Simulation summary

an estimate of Eu²⁺'s light (r2SCAN+U ΔSCF and a learned potential's force constants, scaled to measurement) run on Ba₂Sr(BO₃)₂ in #12 finished: estimated photon energy of the 5d–4f luminescence of divalent europium = 1.65 eV